Calculated properties

Formula; System; Theory; Remark; Ground-state q_Bader(F) [e]; Final-state Bader charge of F, including the core-hole charge [e]; Extra electrons in the adsorbate's Bader volumes with the core hole relative to the ground state (overestimate of charge transfer); Initial-state ΔBE(F 1s) range across like atoms (max − min) [eV]
a-InGaZnO4 functionalized with OH at 6.9 groups/nm²; "F atom (bonded to Mo; accepting an H bond from O; one of 4 alike) of intact adsorbed MoF6, adsorbed at an areal density of 0.86/nm²"; r2SCAN on r2SCAN+rVV10 geometries; "one small patch, and a learned potential made the glass; the surface is metastable, as it has a lower form; at best metastable, as a reacted form is lower; a bond of the surface opens"; -0.62; 0.03; 0.25; 0.43